Calculated properties

formula  space group  case  functional  result
GeSi3O8  P3221  Cl on O's site, site 6c at 0.06 0.85 0.56  r2SCAN with HSE06 band edges  unpaired electrons (charge +1) 0.00; unpaired electrons (charge 0) 1; unpaired electrons (charge -1) 0.00
Y3In3WO12  R-3  random alloy  r2SCAN  mixing energy 12.5 meV/atom; interaction parameter 0.159 eV per shared site; density 6.64 g/cm³; volume above Vegard's law 0.7 %
SrAuSi3 (100)  I4mm  SrAuSi3-terminated, with SrAuSi3 beneath  r2SCAN  surface energy 0.81 J/m2
BaNb2O3(PO4)2 (0001)  R-3c  terminated by a half layer of Ba, with O beneath  r2SCAN  outer atoms move out from slab middle (Ba) -0.41 Å